lone Ta adatom on 1.5% biaxially compressed Cu(110) / r²SCAN+rVV10 (remark: the adatom is metastable, as it's lower once it enters or rearranges the surface; the adatom is partly embedded, or the surface buckles under it) / distance to the closest Cu atom at the energetically most favorable site 2.47 Å / adatom height at the lowest-energy site, relative to the outermost atom of the clean surface 0.80 Å / atoms-in-molecules (AIM) charge at the lowest-energy site 0.91 e / unsigned Hirshfeld spin moment of the adatom in its ground-state adsorption site 0.47 μ_B